Calculated properties

Within HSE06 ΔSCF on r²SCAN+rVV10 geometries, a Zr atom (in C7H11NZr; bonded to N and 5 C, and to 4 O of the surface) of the adsorbed product of the step O-H* + O-Zr(C5H5)(NMe2)2* → (O)2Zr(C5H5)(NMe2)* + HNMe2 (earlier: ZrCp(NMe2)3 binds at O-H and loses NMe2 as HNMe2) on hydroxylated m-HfO2(-111) with terminal and bridging OH coverages of 2.3 and 2.3 nm⁻² (at a coverage of 0.76/nm²) (remark: not checked against measurements; the product may have lower forms; less sure for a transition metal in a compound) is found to have a core-level Zr 3d5/2 binding-energy shift (relative to Zr bonded to 3 N and 5 C in gaseous ZrCp(NMe2)3) of 0.48 eV. Within r²SCAN+rVV10, the reaction O-H* + Sn(OMe)4 → O-Sn(OMe)3* + MeOH (first ligand exchange) on α-cristobalite SiO2(101) with 4.9 single silanols per nm² (1.63 nm² cell) is found to have a H-O distance at the transition state (a bond that the reaction forms) of 1.26 Å, a Sn-O distance at the transition state (a bond that the reaction forms) of 2.17 Å, a O-H distance at the transition state (a bond that the reaction breaks) of 1.18 Å, a Sn-O distance at the transition state (a bond that the reaction breaks) of 2.13 Å and a lower bound on the transition state's imaginary frequency of 799 cm-1. An O atom (bonded to C and Si, and to Ni of the surface) of intact adsorbed Si(OEt)4 on clean (010)-oriented NiSi surface (Pnma convention, b shorter than a and c) (at a coverage of 0.44/nm²) was studied in r²SCAN ΔSCF on r²SCAN+rVV10 geometries (remark: not checked against measurements; the thin slab distorts; the surface is metastable, as it has a lower form), where its core-level O 1s binding-energy shift (relative to O bonded to C and Si in gaseous Si(OEt)4, after adding the adsorbate-free surface's work function) equals 0.56 eV, its initial-state part of the O 1s shift (relative to O bonded to C and Si in gaseous Si(OEt)4, after adding the adsorbate-free surface's work function) equals 2.66 eV and its final-state (screening) part of the O 1s shift (relative to O bonded to C and Si in gaseous Si(OEt)4, after adding the adsorbate-free surface's work function) equals -2.10 eV. Within RPBE//rev-vdW-DF2, bond scission in HCOOH* to give HCO* and OH* on Ir(111) with a pre-existing CO adlayer of density 7.8 nm⁻² (periodic surface cell of 1.03 square nanometres) (remark: the layer rearranges into a higher form than its reference, and a lower one may exist; any barrier to entering the layer is left out) is found to have an energy of the transition state relative to the gas-phase reactant of 1.66 eV. Within r²SCAN+rVV10//rev-vdW-DF2, the elementary step Mo(CO)2* → Mo(CO)* + CO* over Mo/Si-terminated MoSi2(110) (tetragonal phase) (remark: this method puts whole depositions too far uphill) is found to have a reaction energy (each species adsorbed separately) of 0.55 eV. Within LAK on r²SCAN+rVV10 geometries, Ti-substituted 2H-MoSe2 (P63/mmc, 4.17% of Mo replaced, N_Ti = 6.7×10²⁰ cm⁻³) (layered bulk crystal, periodic neutral dopants, pristine r2SCAN+rVV10 cell, no SOC) (remark: not checked against measurements) is found to have a shift on doping of the lowest level into which the valence band edge splits of -0.516 eV, a spectral weight of the lowest level into which the valence band edge splits of 12 %, a shift on doping of the second-lowest level into which the valence band edge splits of 0.139 eV and a spectral weight of the second-lowest level into which the valence band edge splits of 86 %. Within r²SCAN+rVV10//rev-vdW-DF2, the reaction Ru(C2H5)(Cp)* → Ru(Cp)* + C2H5* on Ru(10-11) (remark: the same calculation in rev-vdW-DF2 missed its lab check; an adsorbate's ring lies on the surface, and has nearly left its metal; the barrier may be too low, as DFT didn't follow the whole path; the barrier may be far too high, as the path may not begin at the reactant's lowest pose) is found to have an activation barrier from the adsorbed reactant of 0.60 eV. Within DD-r²SCAN, Cu at the Ga position (CuGa) in zinc-blende GaAs (total magnetic moment 1 μB for q = -1 and 0 μB for q = -2) is found to have a mass-weighted displacement ΔQ between the charge states (-1/-2) of 1.76 amu^½ Å and a largest displacement of an atom between the charge states (-1/-2) of 0.06 Å.